DFT results

Q: What does r2SCAN give for Ag$_{6}$IF$_{12}$ (R$\bar{3}$, #148)?
A: The calculated band gap of the insulating spin channel is 2.13 eV.

Task: estimate the r²SCAN+U+rVV10 result for MoSeCl3 (C2/c).
Answer: K/G 2.05, longitudinal wave speed c$_{L}$ 2.78 km s⁻¹, transverse speed of sound 1.51 km s⁻¹, v$_{m}$ 1.68 km s⁻¹, T$_{D}$ 172 K and κ$_{L}$,min 0.38 W/(m·K)